DFT results

Ga$_{2}$Ca in P6/mmm | PBEsol+SOC | calculated band gap: 0.00 eV
CdUSr$_{2}$O$_{6}$ in Fm-3m | M06-HF | calculated band gap: 11.41 eV
stibnite Sb2S3 in Pnma, +0.75% biaxial strain in the (100) plane | HSE06+D3(BJ) | calculated band gap: 1.83 eV [measured: unstrained Sb2S3 (Pnma): band gap = 1.7 eV (0 K)]
GeS$_{2}$ in I-42d, [001] axis strained uniaxially by -3% | SCAN | calculated band gap: 3.01 eV [measured: unstrained GeS2 (phase not stated): band gap = 3.4 eV]
Nb$_{10}$Ta in C2/m, biaxially strained by +0.5% in the (001) plane | r2SCAN | calculated band gap: 0.00 eV
Ti5Co6Cu in Immm | BEEF-vdW | calculated band gap: 0.00 eV
Lu$_{2}$Sr$_{3}$O$_{5}$Te in P4/mmm | HSE06 | calculated band gap: 3.06 eV
Pb$_{4}$CdS$_{5}$ in I4/mmm, [100] axis strained uniaxially by +2% | M06 | calculated band gap: 1.76 eV
SnIn$_{2}$PtO$_{6}$ in R3 | HSE12 | calculated band gap: 0.00 eV
Pt$_{2}$TiS$_{3}$Se$_{3}$ in R3 | HSE06 | calculated band gap: 1.51 eV
SnAgMn$_{2}$Te$_{4}$ in I-42m | PBEsol+DMFT | calculated band gap: 0.00 eV
Ga$_{2}$ZnV in I-4m2, [001] axis strained uniaxially by -1.2% | LDA | calculated band gap: 0.00 eV
IrRuO$_{4}$ in Cmmm, [010] axis strained uniaxially by +2% | PBEsol+DMFT | calculated band gap: 0.00 eV
CH3PbNO in No. 62 | HSE06+D3(BJ) | calculated band gap: 4.72 eV
Al$_{8}$Ru$_{2}$Ni$_{3}$Rh$_{3}$ in P4/mmm, biaxially strained by +1% in the (001) plane | PBEsol | calculated band gap: 0.00 eV
Pb4BeS4Te in I4/m | r2SCAN | calculated band gap: 0.87 eV